Simulation summary

We ran r²SCAN on the B₃₆Sc₈Ti₉W(101̄1) surface (R3̄m) and found that its surface energy is 3.5 J m⁻².